DFT results

- L12 VIr₃, point defect Ga_Ir, 1 of 24 replaced: DFT-PBEsol mean density of states in a window of roughly ±0.4 eV centred on EF 0.715 states/eV per atom
- niobium tungsten selenide NbW₃Se₈ [Pmm2, #25], point defect I_Se (site 2 of 4), 1 of 16 replaced: GFN1-xTB (tight binding) mean density of states in a window of roughly ±0.4 eV centred on EF 0.251 states/eV per atom
- RhPt₉Ni₂ intermetallic [P4/mmm, #123]: MS1 mean density of states in a window of roughly ±0.4 eV centred on EF 1.239 states/eV per atom, spin polarization P close to the Fermi level -17.51 %, maximum site-projected spin moment 1.175 Bohr magnetons
- calcium hafnium platinum phosphide Ca₂HfPt₇P₃ [I4̄m2, #119], neutral point defect Ca_Pt (site 3 of 4), 26-atom simulation cell: MVS mean density of states in a window of roughly ±0.4 eV centred on EF 0.340 states/eV per atom
- scandium bismuth selenide Sc₃Bi₂Se [C2/m, #12], neutral point defect Vac_Bi (site 2 of 3), 36-atom simulation cell: DFT (r2SCAN) mean density of states in a window of roughly ±0.4 eV centred on EF 0.483 states/eV per atom
- vanadium oxide VO₂ [I4₁/amd, #141]: AM05 mean density of states in a window of roughly ±0.4 eV centred on EF 0.612 states/eV per atom, spin polarization P close to the Fermi level 91.05 %, maximum site-projected spin moment 1.036 Bohr magnetons
- yttrium indium oxide Y₉In₃O₂ [P3̄m1, #164], neutral point defect Vac_O, 28-atom simulation cell: hybrid DFT (HSE06) mean density of states in a window of roughly ±0.4 eV centred on EF 0.775 states/eV per atom
- Y₃PtPd₂In₃ intermetallic [P31m, #157]: HSE12 mean density of states in a window of roughly ±0.4 eV centred on EF 0.509 states/eV per atom
- SrPtAl₂ intermetallic [R3̄m, #166], neutral point defect Vac_Sr, 32-atom simulation cell: hybrid DFT (HSE06) mean density of states in a window of roughly ±0.4 eV centred on EF 0.376 states/eV per atom
- Ag₂In intermetallic [Pnma, #62]: DFT-PBEsol mean density of states in a window of roughly ±0.4 eV centred on EF 0.284 states/eV per atom
- Sc₄Ni₅Zn intermetallic [P4/mmm, #123]: HSE12s mean density of states in a window of roughly ±0.4 eV centred on EF 0.456 states/eV per atom
- copper iodide CuI₃ [P1̄, #2]: DFT (LDA) mean density of states in a window of roughly ±0.4 eV centred on EF 0.632 states/eV per atom
- Ta₂Ir₂Au intermetallic [P4/mbm, #127], point defect Ti_Ta, 25% Ti-doped: optB88-vdW mean density of states in a window of roughly ±0.4 eV centred on EF 0.610 states/eV per atom
- lanthanum nickel silver silicide La₂Ni₃AgSi₄ [P4̄m2, #115]: hybrid DFT (HSE06) mean density of states in a window of roughly ±0.4 eV centred on EF 0.377 states/eV per atom
- Ag₃CuAl₂ intermetallic [P3m1, #156], point defect Si_Al (site 2 of 2), 1 of 8 replaced: DFT (LDA) mean density of states in a window of roughly ±0.4 eV centred on EF 0.316 states/eV per atom
- PdCoO₂ delafossite, point defect Au_Co, 1 of 7 replaced: DFT (r2SCAN) mean density of states in a window of roughly ±0.4 eV centred on EF 0.378 states/eV per atom
- Pd₁₅PtGe₈Si₈ [I4mm, #107]: DFT (r2SCAN) mean density of states in a window of roughly ±0.4 eV centred on EF 0.253 states/eV per atom
- LaCuZnGa₂ intermetallic [I4̄m2, #119], point defect Co_Cu, 1 of 5 replaced: HSEsol mean density of states in a window of roughly ±0.4 eV centred on EF 0.334 states/eV per atom, spin polarization P close to the Fermi level -1.18 %, total spin moment ms of the cell 1.801 Bohr magnetons, maximum site-projected spin moment 1.984 Bohr magnetons
- scandium hafnium antimonide ScHfSb [P4/nmm, #129], point defect Ge_Sb, 1 of 8 replaced: r2SCAN+SOC mean density of states in a window of roughly ±0.4 eV centred on EF 0.729 states/eV per atom
- RuNiAl12 [Amm2]: WC mean density of states in a window of roughly ±0.4 eV centred on EF 0.404 states/eV per atom
- ScNbFeSi2 [C2/m]: DFT-PBEsol mean density of states in a window of roughly ±0.4 eV centred on EF 0.759 states/eV per atom
- magnesium iridium oxide MgIrO₄ [Pnc2, #30], point defect P_O (next to 2 Ir and 1 Mg), 1 of 16 replaced: DFT-PBEsol mean density of states in a window of roughly ±0.4 eV centred on EF 0.633 states/eV per atom
- L12 CrPt₃ [Pm3̄m, #221], point defect Sb_Cr, 1 of 8 replaced: N12 mean density of states in a window of roughly ±0.4 eV centred on EF 1.125 states/eV per atom, spin polarization P close to the Fermi level 55.15 %, maximum site-projected spin moment 2.724 Bohr magnetons
- nickel gold telluride NiAuTe₄ [P2/m, #10], neutral point defect Vac_Te (4-fold site), 24-atom simulation cell: HSEsol mean density of states in a window of roughly ±0.4 eV centred on EF 0.363 states/eV per atom